Simulation summary

| Crystal | Space group | measured | Functional | Result |
|---|---|---|---|---|
| monoclinic CuAg2Se | C2/m, #12 | - | DFT-r2SCAN | mass per unit volume 8.216 g/cm3; nearest-neighbor distance averaged over all atoms 2.560 Å; cell length a 6.042 Å; cell length b 11.98 Å; c lattice constant 4.383 Å; conventional-cell β 114.1 deg |
| UPtGe | P-62m | - | DFT-PBEsol | mass per unit volume 14.69 g/cm3; nearest-neighbor distance averaged over all atoms 2.745 Å; cell length a 6.977 Å; c lattice constant 4.068 Å; ⟨d⟩ from the Ge site to its 4 NNs 2.672 Å |
| Ba3N2 | P-3m1 | Ba3N2 (phase not stated): density 4.78 g/cm³ (298 K) | DFT-r2SCAN | mass per unit volume 4.772 g/cm3; nearest-neighbor distance averaged over all atoms 2.681 Å; cell length a 3.989 Å; c lattice constant 11.11 Å; avg. 1NN shell distance (Ba site) 2.785 Å |
| tetragonal Hf4Ni4TlInSb2 | I-4, #82 | - | DFT-r2SCAN | mass per unit volume 11.20 g/cm3; nearest-neighbor distance averaged over all atoms 2.611 Å; cell length a 6.070 Å; c lattice constant 12.17 Å; ⟨d⟩ from the Ni site to its 8 NNs 2.632 Å |